Task: estimate the PET-OMat-S+D3(BJ) (machine-learned potential) result for a 2D sheet of MgSn2O3 (C2/m) (1 layer).
Answer: cleaving energy 0.4 J/m²

Task: estimate the PBE+D3(BJ) result for a 2D sheet of α-tin(II) oxide (4 layers).
Answer: cleaving energy 0.6 J/m²